We ran MGGAC on a (11-20) slab of In<sub>6</sub>Sn (R-3) (14.0 Å thick) and found that its calculated band gap is 0.00 eV. When the (001) surface of Pt6Ni5P (Immm) (5.7 Å film) is calculated with HSE12s, the calculated band gap is 0.00 eV. When Hf<sub>3</sub>PAs (Cmcm) is calculated with MS0, the calculated band gap is 0.00 eV. We ran r²SCAN on the (11-20) surface of Hf2ZrTiN4 (P3m1) (6.2 Å film) and found that its calculated band gap is 0.00 eV. We ran LDA on Ba3Sr2Pd (Immm) and found that its calculated band gap is 0.00 eV. We ran HSE on a (100) slab of CaMnF<sub>6</sub> (C2/m) (11.7 Å thick) and found that its calculated band gap is 5.05 eV. When Ag3Co3Al2 (Pm) is calculated with PBEsol+DMFT, the calculated band gap is 0.00 eV. We ran HSEsol on LaYLu<sub>2</sub>O<sub>6</sub> (Pmn2<sub>1</sub>) and found that its calculated band gap is 6.27 eV. We ran r²SCAN on Nb<sub>5</sub>Cr (Cmmm) and found that its calculated band gap is 0.00 eV. When a (001) slab of YIrGa (Pnma) (15.4 Å thick) is calculated with HSE03, the calculated band gap is 0.00 eV. When a (110) slab of HfZrAuAg (P4mm) (12.2 Å thick) is calculated with HSEsol, the calculated band gap is 0.00 eV. We ran TPSS on CsAu<sub>2</sub>As (Cmcm) and found that its calculated band gap is 0.92 eV.